Calculated properties

Formula, System, Method, Remark, Reverse barrier [eV]
"N dangling bond bonded to two Si, close to the interface of Si3N4 on (001) Si", "1.6 Å into the amorphous Si3N4 from interface 2, total charge -1, reaction: N-H → bare N + H in a nearby bond", HSE06 hybrid DFT, one path at one site in one model; the bonds that change differ from those named; the products have a lower arrangement; not checked against measurements, 0.30